- Ti8Ge15OsO48 [P1]: hybrid DFT (HSE06) volume 13 Å³/atom
- YNaTe2 [R-3m]: r2SCAN+rVV10 volume 31 Å³/atom